Calculated properties

MACE-MPA-0 (machine-learned potential) predicts that Ti2PdNi2 (P4/mbm) (remark: without LO-TO splitting) has a maximum zone-center phonon frequency (no LO-TO splitting) of 263 cm⁻¹.
SevenNet-0 (machine-learned potential) predicts that Mg8La (I4/mmm) (remark: doubtful: it relaxed to a cell whose proportions differ from the given one's by over 8%; without LO-TO splitting) has a maximum zone-center phonon frequency (no LO-TO splitting) of 211 cm⁻¹.
PBEsol predicts that ScAu8Ag2 (C2/m) (remark: without LO-TO splitting) has a maximum zone-center phonon frequency (no LO-TO splitting) of 231 cm⁻¹.
SevenNet-l3i5 (machine-learned potential) predicts that YScIn2N4 (P21/m) (remark: without LO-TO splitting) has a maximum zone-center phonon frequency (no LO-TO splitting) of 549 cm⁻¹.
PET-MAD-S 1.6+D3(BJ) (machine-learned potential) gives MgBeSe2 (Cm) (remark: without LO-TO splitting) a maximum zone-center phonon frequency (no LO-TO splitting) of 517 cm⁻¹.
MACE-MPA-0 (machine-learned potential) predicts that Cd4HgSeTe4 (Cm) (remark: without LO-TO splitting) has a maximum zone-center phonon frequency (no LO-TO splitting) of 166 cm⁻¹.
SevenNet-l3i5 (machine-learned potential) gives ZrCoPt2 (I4/mmm) (remark: without LO-TO splitting) a maximum zone-center phonon frequency (no LO-TO splitting) of 223 cm⁻¹.
MACE-MPA-0+D3(BJ) (machine-learned potential) gives ZrSnS4 (P21/m) (remark: without LO-TO splitting) a maximum zone-center phonon frequency (no LO-TO splitting) of 322 cm⁻¹.
PET-OMAD-S (machine-learned potential) predicts that InGa4As4Sb (Imm2) (remark: without LO-TO splitting) has a maximum zone-center phonon frequency (no LO-TO splitting) of 253 cm⁻¹.
MACE-MPA-0 (machine-learned potential) predicts that CaMn4Ge6 (I-42m) (remark: without LO-TO splitting) has a maximum zone-center phonon frequency (no LO-TO splitting) of 294 cm⁻¹.
PBEsol gives Nb4AlC2P (P-6m2) (remark: without LO-TO splitting) a maximum zone-center phonon frequency (no LO-TO splitting) of 636 cm⁻¹.
EAM (force field) predicts that Ag5Al2 (R-3m) (remark: without LO-TO splitting) has a maximum zone-center phonon frequency (no LO-TO splitting) of 256 cm⁻¹.
PBEsol gives Sc3ZnAl3Ge2 (P-62m) (remark: without LO-TO splitting) a maximum zone-center phonon frequency (no LO-TO splitting) of 317 cm⁻¹.
PET-OMat-S (machine-learned potential) predicts that AuAg4In (C2/m) (remark: without LO-TO splitting) has a maximum zone-center phonon frequency (no LO-TO splitting) of 144 cm⁻¹.
PBEsol predicts that TiNiCuAl (F-43m) (remark: without LO-TO splitting) has a maximum zone-center phonon frequency (no LO-TO splitting) of 313 cm⁻¹.
EAM (force field) predicts that Au5Ag6Cu (Immm) (remark: without LO-TO splitting) has a maximum zone-center phonon frequency (no LO-TO splitting) of 166 cm⁻¹.